Simulation summary

formula & symmetry & system & method & remark & result \\
\hline
LaB$_{2}$O$_{4}$Cl & P-1 & under an applied pressure of 8 GPa & PBEsol & doubtful & electron band mass 2.40 m₀ \\
CaSn$_{3}$Se$_{2}$S$_{2}$ & P4/mmm & under biaxial strain of -1% in the (001) plane & PET-OMAD-S (machine-learned potential) & - & strain-induced change in total energy 2.255 meV atom⁻¹; ⟨σ$_{∥}$⟩ (tension positive) -1.509 GPa \\
In$_{3}$AlAs$_{4}$ & Pm & - & PBEsol & doubtful: it includes the strain energy of another functional's geometry & total energy with respect to the Cm configuration with 42% unlike-atom pairs 4.377 meV atom⁻¹ \\
SnSe & - & 2D sheet, both in-plane lattice constants changed by +2% & PBEsol & doubtful & hole effective mass m$_{h}$* harmonically averaged over directions 0.128 m₀ \\